First-principles data

r²SCAN+rVV10 gives NaLiSn2N2 (No. 26) a bulk modulus of 57 GPa.
r²SCAN predicts that SrLaAlO4 (strontium lanthanum aluminate) (No. 12) has a bulk modulus of 158 GPa.
r²SCAN+rVV10 predicts that Ba3ZnRuIrO9 (No. 164) has a bulk modulus of 124 GPa.
r²SCAN gives CsRh10Al8Te2 (No. 139) a bulk modulus of 89 GPa.
PBEsol predicts that Al2S3 (aluminum sulfide) (No. 60) has a bulk modulus of 104 GPa.
LDA predicts that MoGeSi (No. 62) has a bulk modulus of 207 GPa.
r²SCAN gives Y2Rh6B (No. 225) a bulk modulus of 189 GPa.
r²SCAN predicts that NaCaPd8Al2 (P4/nmm) has a bulk modulus of 118 GPa.
r²SCAN predicts that YPaO4 (No. 141) has a bulk modulus of 210 GPa.
As measured, BeF2 (amorphous) has a bulk modulus of 19 GPa (adiabatic). r²SCAN+rVV10 predicts that BeF2 (beryllium fluoride) (No. 12) has a bulk modulus of 12 GPa.
r²SCAN predicts that BaIrGe3 (Cmcm) has a bulk modulus of 71 GPa.
r²SCAN+U gives NiMnAl2O6 (No. 2) a bulk modulus of 232 GPa.